Computed values

Task: estimate the r2SCAN meta-GGA result for the cubic SiP2(110) surface (terminated by SiP2 (out of Si2P2) over P and, on the other side, terminated by P over Si (out of Si2P2) and P).
Answer: mean surface energy 0.99 J/m² and mean tensile surface stress averaged over directions 1.5 N/m